formula, symmetry, functional, bulk modulus B_0 [GPa]
Nb4Al3Mo2, P-3m1, r2SCAN, 177
TaPd8, I4/mmm, PBEsol, 216
La4SbAs2Te, P2/m, r2SCAN, 63
Sn5SSe9, P3m1, rVV10, 35
Sc5Ag4Li, P4/mmm, r2SCAN, 68
Au3NbSe3Te, R3m, PET-OMat-S+D3(BJ) (machine-learned potential), 31
Mg3LiAg2, P4/mmm, SevenNet-0 (machine-learned potential), 44
Zr2TiGe6, C222, PBEsol, 125
FeAu8, I4/mmm, MACE-MPA-0 (machine-learned potential), 132
Ru7Ge3Si, P-6m2, MACE-MPA-0 (machine-learned potential), 232
AlBP2, R3m, r2SCAN, 112
Li2HgSiSe4, I-42m, vdW-DF2, 31